formula & system & method & remark & core-level C 1s binding energy (from the vacuum level of the adsorbate-free surface, calibrated to one measured line) [eV] \\
\hline
a-SiO$_{2}$ (4.1 OH/nm²) & C atom (in CH3; bonded to 3 H, and to O of the surface) of reacted CH2 (turned into CH3 (with H from the slab, on O)), surface concentration Γ = 0.69 nm⁻² & PBEsol ΔSCF on r2SCAN+rVV10 geometries & its lab check passed, but had no case like this; one small patch, and a learned potential made the glass; the surface is metastable, as it has a lower form; other products may be lower & 292.35 \\